DFT results

Task: estimate the HISS result for Pt6AuBi (Fm-3m) (remark: without LO-TO splitting).
Answer: highest optical phonon frequency at Γ 174 1/cm

Task: estimate the N12 result for VPb2I6 (C2/m).
Answer: directional harmonic mean hole mass ⟨1/m_h*⟩⁻¹ 1.647 m_e and maximum atom-resolved spin moment 2.600 μ_B

Q: What does r2SCAN meta-GGA give for CoNiGe4 (R-3m) (at p = 2.5 GPa)?
A: The cell parameter a is 3.954 Å, the length of lattice vector c is 19.40 Å, the density ρ is 7.739 g/cm^3, the nearest-neighbor distance averaged over all atoms is 2.406 Å, the smallest first-neighbour distance of cobalt is 2.394 Å and the maximum first-shell Co–neighbour separation r_max is 2.412 Å.

Q: What does SOGGA give for PbVO2H (P4/mmm) (remark: not the ground state; doubtful)?
A: The Voigt–Reuss–Hill shear modulus is 64.39 GPa, the Young's modulus E in the Hill approximation is 165.2 GPa, the elastic constant C11 is 267.3 GPa, the elastic constant C12 is 105.2 GPa, the elastic constant C13 is 76.50 GPa and the elastic constant C33 is 148.9 GPa.

Task: estimate the r2SCAN meta-GGA result for Ba2ErTaO6 (Fm-3m).
Answer: volume per atom 15.0 Å3/atom

Task: estimate the DFT (PBEsol) result for In2B2AsP3 (Pm).
Answer: bulk modulus B_0 91 GPa

Q: What does DFT (PBEsol) give for Ru2O3 (C2/c)?
A: The E_form is -0.79 eV/atom.

Q: What does DFT (PBEsol) give for CsScS2 (P6_3/mmc) (at p = 3 GPa)?
A: The lowest zone-center optical phonon frequency (negative if imaginary) is 55.68 1/cm, the orientationally averaged electronic relative permittivity ε_r,∞ is 6.389, the polarization-averaged long-wavelength refractive index is 2.528 and the optical birefringence (extraordinary minus ordinary) is -0.209.

Q: What does HSE06 hybrid DFT give for Hf3TiN4 (Cmmm)?
A: The volume per atom is 11.1 Å3/atom.

Task: estimate the DFT (PBEsol) result for NaNCO (R3m).
Answer: static k value 4.4

Q: What does DFT-LDA give for TiMoSSe3 (P3m1) (+0.8% (0001) biaxial strain)?
A: The volume per atom is 19.6 Å3/atom.

Q: What does DFT (PBEsol) give for Rb3LuBr5Cl (P1)?
A: The average electron effective mass is 0.38 m_e.

Task: estimate the r2SCAN meta-GGA result for Ag2CdI4 (I-42m) (-2.4% (100) biaxial strain).
Answer: energy difference ΔE with respect to the unstrained lattice 2.215 meV/atom and ⟨σ_∥⟩ (tension positive) -0.399 GPa

Task: estimate the HSE06 hybrid DFT result for Ga3Al2P2Sb3 (R3m).
Answer: lowest zone-center optical phonon frequency (negative if imaginary) 38.71 1/cm

Q: What does r2SCAN meta-GGA give for Ga3Al4P7 (I-4m2)?
A: The density ρ is 3.099 g/cm^3, the nearest-neighbor distance averaged over all atoms is 2.367 Å, the cell parameter a is 3.868 Å, the length of lattice vector c is 38.25 Å and the average distance from the P site to its 4 nearest neighbors is 2.368 Å.

Q: What does r2SCAN+D3(BJ)-ATM give for K3HF2 (Immm)?
A: The static k value is 5.8.